r2SCAN+rVV10 gives delafossite silver indium oxide a formation energy of -1.27 eV per atom.
PBE gives CuAlTeSe (Pnma) a calculated band gap of 1.44 eV.
r2SCAN+rVV10 predicts that Cs2KP (P63/mmc) has a volume of 40.5 Å³ per atom.
r2SCAN gives LaSbF8 (P-1) a formation energy of -3.23 eV per atom.